DFT results

Formula; Symmetry; Case; Theory; Remark; Result
Pd2AuCu3Sn6; R3; -; PET-MAD-S 1.6 (machine-learned potential); -; Debye temperature derived from elastic moduli 203.2 K
tetragonal Y3Ag2; P4/mbm; -; MACE-MPA-0 (machine-learned potential); -; "arithmetic mean of the Voigt and Reuss shear moduli 8.67 GPa; E_Hill 24.55 GPa; elastic tensor component C11 57.46 GPa; elastic tensor component C12 55.73 GPa; elastic tensor component C13 40.65 GPa; elastic tensor component C33 55.55 GPa"
tetragonal Nb2WCrN2(110) surface; P4mm; 4.3 Å thick film; DFT (PBE); doubtful; γ_surf 2.12 J m-2
tetragonal Sr2HfRuO6; I4/m; F atom occupying an O lattice site (6-fold site), with 4.17% fluorine; DFT-LDA; -; maximum spin magnetic moment on a single atom 0.925 μ_B